DFT results

| crystal | symmetry | system | theory | result |
|---|---|---|---|---|
| Sn4S2SeTe | Pm | -1% biaxial strain in the (001) plane | rev-vdW-DF2 | lattice constant a 4.522 Å; lattice constant b 4.126 Å; lattice constant c 23.32 Å; density 5.691 g/cm³; mean distance to the nearest neighbour 2.728 Å; shortest distance from Se to its first shell of neighbours 2.763 Å |
| In3GaTe2Se2 | P3m1 | +0.5% biaxial strain in the (0001) plane | PBE+D3(BJ) | volume 31 Å³/atom |